DFT results

We ran r2SCAN+rVV10 on MoO2Cl2 adsorbed on a full inhibitor layer of 1,2,4-triazole (bound by triazole → C2H2N3* + ½ H2; 5.6 per nm²) on bare TiN(100) (1.78 nm² cell) and found that its shortest distance from the molecule's Mo to an inhibitor's N is 2.31 Å, its height of the precursor's Mo above the undisturbed layer's top heavy atom is 2.1 Å and its net Bader charge of the adsorbed molecule is -0.11 e.